Within PET-OMat-S (machine-learned potential), ordered InAs0.5Sb0.5 (Cc, monoclinic) is found to have an energy relative to the P3m1 order of -4.514 meV/atom. ordered Ga0.5Al0.5N (P3m1, trigonal) was studied in DFT-PBEsol, where its density equals 4.740 g/cm³, its mean distance to the nearest neighbour equals 1.911 Å, its lattice constant a equals 3.147 Å, its lattice constant c equals 10.18 Å and its mean distance from the Ga site to its 4 nearest neighbours equals 1.938 Å.